First-principles data

galena (PbS), (001) surface, 15.0 Å film | DFT-PBE | electron affinity (EA): 3.55 eV [measured: PbS (Fm-3m): electron affinity = 4.6 eV (300 K)]
orthorhombic MoReS2Te2 (Imm2, #44), substitutional W impurity at the Mo site (WMo), 1 in 4 | r2SCAN+D3(BJ)-ATM (remark: doubtful: it includes the strain energy of another functional's geometry) | energy of substitution: 0.46 eV